DFT results

Calculations on triclinic Np2Ac5O12 (#1) with r²SCAN+U yield a calculated band gap of 1.5 eV.
With hybrid DFT (HSE06), we obtain for monoclinic CuHP2O6 (#15) a calculated band gap of 3.8 eV.
With DFT (r2SCAN), we obtain for monoclinic ZnBa3Ge3 (#12) a calculated band gap of 0.0 eV.
With r²SCAN+rVV10, we obtain for monoclinic PuNp2Na3Se6 (#12) a calculated band gap of 0.6 eV.
Calculations on monoclinic ordered Sc2BiSb0.5As0.5 (#10) with hybrid DFT (HSE06) yield a calculated band gap of 0.0 eV.
With DFT (r2SCAN), we obtain for Ni6Ga8Si (R-3) a calculated band gap of 0.0 eV.
With hybrid DFT (HSE06), we obtain for monoclinic La4AsN2Te2 (#12) a calculated band gap of 0.8 eV.
With hybrid DFT (HSE06), we obtain for orthorhombic Cs2P3 (#70) a calculated band gap of 1.7 eV.